DFT results

* amorphous Si3N4 with 4.3 NH2 and 4.3 NH per nm², reaction N-H* + Ni(dmap)2 → N-Ni(dmap)* + Hdmap (Ni(dmap)2 = bis(1-dimethylamino-2-propoxo)nickel), 2.33 nm² cell: HSE06-D3(BJ)//r²SCAN+rVV10 (remark: r2SCAN+rVV10 missed its lab check on barriers; a lower, reacted state exists; a structure isn't fully relaxed; its edge-sharing tetrahedra may be unusually reactive; its electronic state is in doubt; one patch of a glass that a learned potential made; the slab has a lower form) activation barrier (from the adsorbed state) 1.05 eV
* pristine (100) surface of TiN, reaction [C4H7O2]* + Ru(tmm)(CO)3 → [C4H7O2]Ru(tmm)(CO)2* + CO (Ru(tmm)(CO)3 = tricarbonyl(trimethylenemethane)ruthenium) at a full inhibitor layer of butanoic acid (bound by nPrCOOH → C4H7O2* + ½ H2; 5.6 per nm²), slab cell with a surface area of 1.78 nm²: r²SCAN+rVV10 (remark: not checked against measurements; from a constrained structure, not a true saddle; its electronic state is in doubt) activation barrier (from the adsorbed state) 7.35 eV